Computed values

formula; system; theory; bond length from Ti to the ligand's O on N [Å]; Ti–O (ligand carbonyl) bond distance [Å]; r(Ti-OH) [Å]; r_min(Ti–O_water) [Å]; longest Ti–water bond distance [Å]
[Ti(C2H4NO2)(OH)(H2O)3]²⁺ in aqueous solution; "distorted octahedral, singlet, ligand bound by 1 O on N and 1 carbonyl O, protonated at amide N; ligand, in any protonation state: acetohydroxamate"; B3LYP-D4/C-PCM with no outer waters; 1.914; 2.036; 1.753; 2.057; 2.086